| Compound | Symmetry | Theory | Result |
|---|---|---|---|
| Rb$_2$TlMgF$_5$ (rubidium thallium magnesium fluoride) | Immm | r2SCAN + spin-orbit coupling | energy separation of the spin-split valence bands 0.00 meV; VB spin-splitting coefficient α 0.00 eV Å; conduction band spin-splitting energy 0.00 meV; spin-splitting coefficient α$_{CB}$ 0.00 eV Å |
| NaTlTiO$_3$ (sodium thallium titanium oxide) | C2/c | DFT-r2SCAN | electron mass parallel to the b-axis 0.37 m_e; electron effective mass at 8° from [101] 0.98 m_e; electron effective mass at 12° from [10−1] 1.2 m_e |